{"compound": "bilayer of α-In2Se3-type Al2Te3 (fourfold side down) on α-In2Se3-type Al2Te3 (fourfold side up) sliding from AcBbA BaAcB to AcBbA CbBaC stacking", "system": "stacking written from the bottom layer up, anion sites capitalized", "method": "r²SCAN+rVV10", "remark": "not checked against measurements; a change to the β form may be easier than sliding", "sliding barrier (out of AcBbA CbBaC stacking) [meV per unit cell]": 17.91, "sliding barrier per area (out of AcBbA CbBaC stacking) [meV/Å²]": 1.239, "sliding barrier (out of AcBbA BaAcB stacking) [meV per unit cell]": 16.05}